DFT results

With MACE-MPA-0 (machine-learned potential), we obtain for a neutral O vacancy (V_O) (site 6 of 8) in ZrTi3O8 (zirconium titanium oxide) (Pm) (24-atom cell, μi = μi(pure element)) (remark: doubtful) a ΔEf of 5.93 eV.
Calculations on neutral interstitial Zn (Zn_i) in 6H-ZnS (Zn-rich limit, 36-atom supercell) with PBE yield a ΔEf of 2.94 eV.
Calculations on a neutral Pt vacancy (V_Pt) (next to 4 Bi, 1 La and 3 Lu) in Lu-La-Pt-Bi compound LuLaPt2Bi2 (R3m) (24-atom cell, μi = μi(pure element)) with PET-OMat-S (machine-learned potential) yield a ΔEf of 1.84 eV.
With rev-vdW-DF2, we obtain for a neutral Ni vacancy (V_Ni) in Ni2SbPS6 (P31m) (30-atom cell, μi = μi(pure element)) a ΔEf of 1.61 eV.
Calculations on a neutral H interstitial (H_i) in YSc3InN5 (yttrium scandium indium nitride) (R3m) (30-atom cell, μi = μi(pure element)) with PET-OMAD-S (machine-learned potential) yield a ΔEf of 0.68 eV.
With optB88-vdW, we obtain for a neutral P vacancy (next to 1 Al and 3 In) in CuPt-ordered InAlP2 (R3m) (28-atom cell, from the pure elements) (remark: doubtful: it includes the strain energy of another functional's geometry) a ΔEf of 2.25 eV.
With SevenNet-0+D3(BJ) (machine-learned potential), we obtain for a neutral Br vacancy (V_Br) in FeOCl-type TiNBr (24-atom cell, μi = μi(pure element)) a ΔEf of 2.37 eV.
Calculations on a neutral B interstitial (B_i) in Li-Pb-In compound Li2PbIn (P4/mmm) (32-atom cell, μi = μi(pure element)) with PBE (remark: doubtful) yield a ΔEf of 2.70 eV.
With PBEsol, we obtain for a neutral Lu vacancy (V_Lu) in Lu2AlGaB8 (lutetium aluminum gallium boride) (Amm2) (24-atom cell, μi = μi(pure element)) a ΔEf of 4.19 eV.
Calculations on a neutral Zr vacancy (V_Zr) in ZrBr3 (zirconium bromide) (P6_3/mcm) (Zr-rich limit, 24-atom supercell) with PBE+D3(BJ) yield a ΔEf of 1.28 eV.
With PET-MAD-S 1.6 (machine-learned potential), we obtain for a neutral Ge-on-Si antisite in Ti3Co3GeSi2 (P31m) (27-atom cell, from the pure elements) a ΔEf of 0.50 eV.
With PBE, we obtain for a neutral C vacancy (V_C) in Hf2InC MAX phase (P6_3/mmc) (32-atom cell, μi = μi(pure element)) a ΔEf of 3.38 eV.
Calculations on a neutral Na vacancy (V_Na) in Cs2NaCl3 (cesium sodium chloride) (P-3m1) (24-atom cell, μi = μi(pure element)) with MACE-MPA-0 (machine-learned potential) yield a ΔEf of 3.13 eV.
With PBEsol, we obtain for a neutral Ni vacancy (V_Ni) (next to 3 Lu, 4 Sb and 1 Sc) in LuScNi2Sb2 (lutetium scandium nickel antimonide) (R3m) (24-atom cell, μi = μi(pure element)) a ΔEf of 0.93 eV.
With PET-OMAD-S+D3(BJ) (machine-learned potential), we obtain for a neutral W vacancy (V_W) in a sheet of WS2 (tungsten sulfide) (+1.2% in-plane biaxial strain, 36-atom supercell, W-rich conditions) a ΔEf of 5.71 eV.
With PBEsol, we obtain for a neutral Al vacancy (V_Al) in Al-Pd compound Al2Pd3 (I4/mmm) (Al-rich limit, 25-atom supercell) (remark: doubtful: it includes the strain energy of another functional's geometry) a ΔEf of 2.66 eV.
Calculations on a neutral S interstitial in Hg2STe (P63mc) (32-atom cell, from the pure elements) with PBEsol yield a ΔEf of 1.67 eV.
Calculations on a neutral Ga vacancy (V_Ga) in InGaS3 (indium gallium sulfide) (R3c) (40-atom cell, μi = μi(pure element)) with r2SCAN yield a ΔEf of 4.87 eV.
Calculations on neutral interstitial N (N_i) in 2H-AlN ((0001) biaxial strain ε = -0.5%, 36-atom cell, N-rich limit) with PBEsol yield a ΔEf of 4.74 eV.
With r2SCAN, we obtain for a neutral Al vacancy (V_Al) (next to 1 Ir, 3 Mo and 6 Ru) in Mo-Ru-Ir-Al compound MoRu2Ir2Al4 (P3m1) (36-atom cell, μi = μi(pure element)) a ΔEf of -0.02 eV.
Calculations on a neutral Se vacancy (site 3 of 4) in WMo3Se8 (P-6m2) (36-atom cell, from the pure elements) with PET-OMat-S+D3(BJ) (machine-learned potential) yield a ΔEf of 3.26 eV.
With PBE+D3, we obtain for a neutral Li interstitial (Li_i) in wurtzite ZnSe (P6_3mc) (Se-rich limit, 36-atom supercell) (remark: doubtful: it includes the strain energy of another functional's geometry) a ΔEf of 0.19 eV.
With PBE+D3(BJ), we obtain for neutral antisite Se on the Mo sublattice (Se_Mo) (next to 6 Se) in Mo2Se3Te (P3m1) (24-atom cell, μi = μi(pure element)) a ΔEf of 4.70 eV.
With PET-OMat-S+D3(BJ) (machine-learned potential), we obtain for a neutral Cd vacancy in cubic perovskite CsCdF3 (Pm-3m) (40-atom cell, from the pure elements) a ΔEf of 6.78 eV.
Calculations on a neutral Pd vacancy (V_Pd) in Li-Cd-Pd compound Li2CdPd (Fm-3m) (32-atom cell, μi = μi(pure element)) with PW91 (remark: doubtful: it includes the strain energy of another functional's geometry) yield a ΔEf of 1.25 eV.
With PBE, we obtain for neutral interstitial Mo (Mo_i) in W3MoSSe7 (P3m1) (36-atom cell, μi = μi(pure element)) (remark: doubtful: it includes the strain energy of another functional's geometry) a ΔEf of 3.94 eV.
Calculations on a neutral Cu interstitial (Cu_i) in orthorhombic FeS2 (Fe-rich limit, 24-atom supercell) with SCAN (remark: doubtful: it includes the strain energy of another functional's geometry) yield a ΔEf of 3.46 eV.
Calculations on a neutral Sc vacancy (V_Sc) in ScCu3Se3 (scandium copper selenide) (R-3) (28-atom cell, μi = μi(pure element)) with LAK (remark: doubtful: it includes the strain energy of another functional's geometry) yield a ΔEf of 3.82 eV.
Calculations on neutral antisite W on the Mo sublattice (W_Mo) (site 1 of 2) in WMo3Te8 (tungsten molybdenum telluride) (P-6m2) (36-atom cell, μi = μi(pure element)) with rev-vdW-DF2 yield a ΔEf of 0.60 eV.
With LDA, we obtain for a neutral Ti vacancy in ZrTiN2 (P4/mmm) (32-atom cell, from the pure elements) (remark: doubtful: it includes the strain energy of another functional's geometry) a ΔEf of 3.46 eV.
Calculations on neutral interstitial C (C_i) in Ge7C (C2/m) (C-rich limit, 32-atom supercell) with LDA (remark: doubtful: it includes the strain energy of another functional's geometry) yield a ΔEf of 2.55 eV.
Calculations on neutral antisite Mn on the Co sublattice (Mn_Co) (next to 2 Fe, 2 Mn and 4 Si) in MnFe2Co6Si3 (manganese iron cobalt silicide) (I4/mmm) (24-atom cell, μi = μi(pure element)) with PET-OMat-S (machine-learned potential) yield a ΔEf of 0.07 eV.